Calculated properties

CaMnGe in P4/nmm, #129
functional: r2SCAN meta-GGA
average phonon frequency: 162 cm-1
first-moment Debye temperature: 311 K
largest phonon band gap: 0 cm-1
zero-point energy correction: 30.2 meV atom⁻¹
constant-volume specific heat (Cv, 298 K): 0.423 kJ/(kg K)

KEr(SO4)2 in P21/c
functional: r2SCAN meta-GGA
K-projected ⟨ωph⟩: 115 cm-1
Er-projected ⟨ωph⟩: 130 cm-1
S-projected ⟨ωph⟩: 699 cm-1
O-projected ⟨ωph⟩: 515 cm-1

RuSbAs in Pmn21
functional: r2SCAN meta-GGA
Ru-projected ⟨ωph⟩: 196 cm-1
Sb-projected ⟨ωph⟩: 156 cm-1
As-projected ⟨ωph⟩: 199 cm-1

2H-tungsten ditelluride
functional: r2SCAN+rVV10
W-projected ⟨ωph⟩: 148 cm-1
Te-projected ⟨ωph⟩: 144 cm-1

Mn3Fe2Si3 in P63/mcm, #193
functional: r2SCAN meta-GGA
Mn-projected ⟨ωph⟩: 194 cm-1
Fe-projected ⟨ωph⟩: 241 cm-1
Si-projected ⟨ωph⟩: 327 cm-1

HfSb in P213, #198
functional: r2SCAN meta-GGA
Hf-projected ⟨ωph⟩: 115 cm-1
Sb-projected ⟨ωph⟩: 138 cm-1

Al2Se3 (aluminum selenide) in Cc, #9
functional: r2SCAN meta-GGA
Al-projected ⟨ωph⟩: 308 cm-1
Se-projected ⟨ωph⟩: 145 cm-1

AgPdRhO4 in Imma, #74
functional: r2SCAN meta-GGA
Ag-projected ⟨ωph⟩: 99 cm-1
Pd-projected ⟨ωph⟩: 250 cm-1
Rh-projected ⟨ωph⟩: 254 cm-1
O-projected ⟨ωph⟩: 471 cm-1

C10H8CdN6S2 in Cmce, #64
functional: r2SCAN+rVV10
Cd-projected ⟨ωph⟩: 113 cm-1
C-projected ⟨ωph⟩: 834 cm-1
N-projected ⟨ωph⟩: 653 cm-1
H-projected ⟨ωph⟩: 1676 cm-1
S-projected ⟨ωph⟩: 211 cm-1

Ba3Mg2Cu2P4 in P-3m1, #164
functional: r2SCAN meta-GGA
Ba-projected ⟨ωph⟩: 89 cm-1
Mg-projected ⟨ωph⟩: 250 cm-1
Cu-projected ⟨ωph⟩: 115 cm-1
P-projected ⟨ωph⟩: 226 cm-1

Ba2Cu2Cd2S5 in C2/m, #12
functional: r2SCAN meta-GGA
Ba-projected ⟨ωph⟩: 83 cm-1
Cu-projected ⟨ωph⟩: 109 cm-1
Cd-projected ⟨ωph⟩: 97 cm-1
S-projected ⟨ωph⟩: 222 cm-1

perovskite PrRhO3
functional: r2SCAN meta-GGA
Pr-projected ⟨ωph⟩: 141 cm-1
Rh-projected ⟨ωph⟩: 235 cm-1
O-projected ⟨ωph⟩: 423 cm-1

RbMnF4·H2O in C2/c, #15
functional: r2SCAN+U
Rb-projected ⟨ωph⟩: 78 cm-1
Mn-projected ⟨ωph⟩: 295 cm-1
O-projected ⟨ωph⟩: 398 cm-1
H-projected ⟨ωph⟩: 1701 cm-1
F-projected ⟨ωph⟩: 273 cm-1

gamma-CuTi-type TiAg
functional: r2SCAN meta-GGA
Ti-projected ⟨ωph⟩: 223 cm-1
Ag-projected ⟨ωph⟩: 108 cm-1

CoMnP2O7 in P1, #1
functional: r2SCAN+U
Co-projected ⟨ωph⟩: 195 cm-1
Mn-projected ⟨ωph⟩: 178 cm-1
P-projected ⟨ωph⟩: 642 cm-1
O-projected ⟨ωph⟩: 516 cm-1

Sr2SnN2 in Cmce, #64
functional: r2SCAN meta-GGA
Sr-projected ⟨ωph⟩: 131 cm-1
Sn-projected ⟨ωph⟩: 141 cm-1
N-projected ⟨ωph⟩: 370 cm-1

Ba4CoRe2O12 in R-3m, #166
functional: r2SCAN+U
Ba-projected ⟨ωph⟩: 104 cm-1
Co-projected ⟨ωph⟩: 188 cm-1
Re-projected ⟨ωph⟩: 201 cm-1
O-projected ⟨ωph⟩: 416 cm-1

Zr5Pb3O in P63/mcm
functional: r2SCAN meta-GGA
Zr-projected ⟨ωph⟩: 152 cm-1
Pb-projected ⟨ωph⟩: 105 cm-1
O-projected ⟨ωph⟩: 243 cm-1

TlRaIO6 in P312
functional: r2SCAN meta-GGA
Tl-projected ⟨ωph⟩: 112 cm-1
Ra-projected ⟨ωph⟩: 69 cm-1
I-projected ⟨ωph⟩: 259 cm-1
O-projected ⟨ωph⟩: 417 cm-1

Ca2BiNbO6 in Cmc21, #36
functional: r2SCAN meta-GGA
Ca-projected ⟨ωph⟩: 209 cm-1
Bi-projected ⟨ωph⟩: 111 cm-1
Nb-projected ⟨ωph⟩: 272 cm-1
O-projected ⟨ωph⟩: 393 cm-1

Sr2AgAuO4 in C2/m
functional: r2SCAN meta-GGA
Ag-projected ⟨ωph⟩: 110 cm-1
Sr-projected ⟨ωph⟩: 133 cm-1
Au-projected ⟨ωph⟩: 139 cm-1
O-projected ⟨ωph⟩: 381 cm-1

SrSnS3 in Pnma
functional: r2SCAN meta-GGA
Sr-projected ⟨ωph⟩: 104 cm-1
Sn-projected ⟨ωph⟩: 134 cm-1
S-projected ⟨ωph⟩: 227 cm-1

CaScAlSiO6 in C2, #5
functional: r2SCAN meta-GGA
Ca-projected ⟨ωph⟩: 207 cm-1
Sc-projected ⟨ωph⟩: 298 cm-1
Al-projected ⟨ωph⟩: 481 cm-1
Si-projected ⟨ωph⟩: 588 cm-1
O-projected ⟨ωph⟩: 486 cm-1

corundum-type In2O3 in R-3c
functional: r2SCAN meta-GGA
In-projected ⟨ωph⟩: 174 cm-1
O-projected ⟨ωph⟩: 426 cm-1